DFT results

## free-standing (001) slab of antipolar orthorhombic (Pbca) HfO$_{2}$ with 6 cation layers, indexed on a 10.0 × 5.2 × 5.0 Å cell, bare, doped with 2 N for O and 1 O vacancy per 52 Å² cell, dopants in the middle layers
one-shot HSE06 on r2SCAN+rVV10 orbitals and geometries results
remark: not checked against measurements; includes a rearrangement of a face
dopant solution energy referenced to NH$_{3}$ (taken up) and H$_{2}$O (released): 2.936 eV per N